TaNbN (#129), (100) surface, 7.8 Å thick / MACE-MPA-0 (machine-learned potential) / surface energy: 2.08 J/m2
TaNb (#221) / GGA-PBE / bulk modulus: 179 GPa
Ru2CoRh3 (P3m1) / GGA-PBEsol / volume: 13.0 Å³/atom
MnBi2Te4, neutral antisite bismuth on the manganese sublattice in a sheet, 28-atom supercell, elemental reference states / GGA-PBEsol / formation energy: 0.07 eV
BaCl2, (110) film, approximately 10 Å thick / GGA-PBE / ionization energy: 6.25 eV
MgTa2O6 (#136), molybdenum at the tantalum position, site fraction 1/8 / GGA-PBE / net spin moment of the cell: 0.999 μB
PtTl2 (#140), neutral antisite thallium on the platinum sublattice, periodic cell with 24 atoms / r²SCAN+SOC / density of states within about 0.4 eV of the Fermi level: 0.442 states/eV per atom
HfVS4 (#164) / DFT-LDA / density of states within about 0.4 eV of the Fermi level: 0.437 states/eV per atom / spin polarisation near the Fermi level: 61.18 % / largest spin moment on one atom: 1.051 μB
TiO2 (#180), (10-11) surface, 7.8 Å thick / GGA-PBEsol / surface energy: 0.28 J/m2; vs expt.: TiO2 (rutile, P42/mnm): mean surface energy = 2.2 J/m² (calorimetry)
Pb3S2Se (#164) / PET-OMat-S (machine-learned potential) / formation energy: -0.55 eV/atom
MgO, (110) film, ≈14 Å thick, Mg → Ni substitution at the outermost Mg sites / GGA-PBE / net magnetic moment: 0.22 μB/atom
CdSbS2Br (#12), (010) surface, 5.9 Å thick / WC / ionization energy: 5.74 eV